{"compound": "HfZrTaS6", "system": "nanosheet, +1.2% biaxial strain in its plane", "method": "r²SCAN-L", "vacuum work function [eV]": 5.17}
{"compound": "NbSnTe4", "system": "nanosheet", "method": "r²SCAN", "vacuum work function [eV]": 5.21}
{"compound": "GeInGaTe4", "system": "nanosheet, on the lattice of GeBiGaTe4", "method": "DFT-LDA", "remark": "doubtful", "vacuum work function [eV]": 5.39}
{"compound": "CuCl2", "system": "sheet, -2.4% uniaxial strain in its plane, at right angles to a shortest lattice vector", "method": "r²SCAN", "remark": "doubtful: the run may have ended in a false, metastable or unconverged electronic or spin state", "vacuum work function [eV]": 6.75}